Simulation summary

crystal & system & functional & remark & energy barrier from the adsorbed reactants to the transition state [eV] \\
\hline
amorphous SiO$_{2}$ surface with 1.4 free OH/nm² & etch step (*O)3Si(OH) + HF(g) → (*O)3SiF + H2O(g) (HF replacing OH), initial d(Si-O) = 1.62, 1.64, 1.64, 1.66 Å at the reacting Si, 1.62 Å bond broken, cell area 1.45 nm² & r²SCAN+rVV10 & this method missed its lab check on barriers; one patch of a glass that a learned potential made; one site of one small amorphous model; other bonds change too; the surface is metastable, as it has a lower form & 1.20 \\